Computed values

compound  functional  remark  result
a-Ta0.69Si0.31O2.34  r2SCAN+rVV10  a learned potential made the glass  harmonic heat capacity at 100 K 0.141 J/(g K); harmonic heat capacity at 150 K 0.210 J/(g K); harmonic heat capacity at 200 K 0.264 J/(g K); harmonic heat capacity at 250 K 0.306 J/(g K); harmonic heat capacity at 300 K 0.339 J/(g K); harmonic heat capacity at 400 K 0.385 J/(g K)
amorphous silicon aluminum calcium oxynitride (Si0.41Al0.38Ca0.21O0.64N0.64)  r2SCAN+rVV10  a learned potential made the glass  harmonic heat capacity at 500 K 0.943 J/(g K); harmonic heat capacity at 600 K 0.996 J/(g K)
amorphous Fe41Ni30B22Zr7  DFT-r2SCAN  a learned potential made the glass  harmonic heat capacity at 100 K 0.228 J/(g K); harmonic heat capacity at 150 K 0.319 J/(g K); harmonic heat capacity at 200 K 0.375 J/(g K); harmonic heat capacity at 250 K 0.410 J/(g K); harmonic heat capacity at 300 K 0.434 J/(g K); harmonic heat capacity at 400 K 0.462 J/(g K)
amorphous Sc2O3  r2SCAN+rVV10  a learned potential made the glass  harmonic heat capacity at 500 K 0.811 J/(g K); harmonic heat capacity at 600 K 0.837 J/(g K)
amorphous zirconium aluminum oxynitride (Zr0.61Al0.39O0.829N0.651)  r2SCAN+rVV10  a learned potential made the glass  harmonic heat capacity at 100 K 0.176 J/(g K); harmonic heat capacity at 150 K 0.285 J/(g K); harmonic heat capacity at 200 K 0.376 J/(g K); harmonic heat capacity at 250 K 0.446 J/(g K); harmonic heat capacity at 300 K 0.499 J/(g K); harmonic heat capacity at 400 K 0.568 J/(g K)
Co0.87B0.13 metallic glass  DFT-r2SCAN  a learned potential made the glass  harmonic heat capacity at 500 K 0.450 J/(g K); harmonic heat capacity at 600 K 0.457 J/(g K)
amorphous silicon calcium oxynitride (Si0.79Ca0.21O1.049N0.494)  r2SCAN+rVV10  a learned potential made the glass  harmonic heat capacity at 500 K 0.932 J/(g K); harmonic heat capacity at 600 K 0.991 J/(g K)
a-Al0.75Hf0.1Zr0.1La0.05O1.6  r2SCAN+rVV10  a learned potential made the glass  harmonic heat capacity at 500 K 0.690 J/(g K); harmonic heat capacity at 600 K 0.722 J/(g K)